Calculated properties

Formula, Space group, System, Theory, Remark, Result, experimental value
Ge2SiN4, R3m, -, HSE, -, calculated band gap Eg 3.11 eV, -
Rb2ClBr, P4/mmm, -, PBE+D3, -, V/N 41.2 Å^3/atom, -
TaNbO5, Cm, -, PET-OMat-S (machine-learned potential), -, V/N 14.4 Å^3/atom, -
K3TaNb2O9, Amm2, "neutral O vacancy (site 4 of 5), 30-atom cell", r²SCAN, -, calculated widest band gap in the vicinity of the Fermi level 2.362 eV; calculated highest occupied to lowest unoccupied eigenvalue gap 0.000 eV, -
rock-salt lead monoselenide (001), Fm-3m, 9.3 Å slab, HSE06@PBE, -, CBM depth below vacuum 3.59 eV, PbSe (Fm-3m): electron affinity = 4.2 eV
Ge5Si, P21, "boron incorporated on the silicon sublattice (B_Si), site fraction 1/4", r²SCAN, doubtful: it includes the strain energy of another functional's geometry, substitution energy E_sub 0.97 eV, -
PtNiAl3 (11-20), P3m1, 8.3 Å slab, GGA-PBE, -, average nearest-neighbour interatomic distance 2.470 Å; film thickness measured between the outermost atomic centers 6.295 Å; minimum interatomic distance 2.411 Å, -
silver monoiodide (AgI), I-4m2, "neutral vacancy on the iodine sublattice (V_I), biaxially strained by +3% in the (001) plane, supercell of 32 atoms, silver-rich", PET-OMat-S (machine-learned potential), -, E_form 1.40 eV, -